First-principles data

According to r²SCAN molecular dynamics, one impact of a neutral 14.3 eV Xe atom on adsorbate-free Pt(111) (target at 0 K, bombarded at 45° to the normal, line of incidence 0.44 and 1.89 Å from two Pt atoms in the top surface plane, depth zero at the highest host atom, negative on the vacuum side) (remark: one trajectory, not a mean) has a kinetic energy of the substrate at t = 91.1 fs of 1.63 eV, a kinetic energy of the substrate at t = 95.2 fs of 2.85 eV, a kinetic energy of the substrate at t = 142.1 fs of 4.25 eV, a kinetic energy of the substrate at t = 165.1 fs of 4.12 eV, a kinetic energy of the substrate at t = 188 fs of 3.05 eV and a kinetic energy of the substrate at t = 233.9 fs of 2.07 eV.
According to r²SCAN molecular dynamics, one impact of a neutral 15 eV He atom on bare W(100) (incident along the normal, on a line that passes 1.19 Å from W at the top and 1.11 Å from W 1.5 Å below the top, slab at 0 K, depths below the host's highest atom, negative above it) (remark: one trajectory, not a mean) has a kinetic energy of the substrate at t = 45.8 fs of 0.90 eV and a kinetic energy of the substrate at t = 91 fs of 0.41 eV.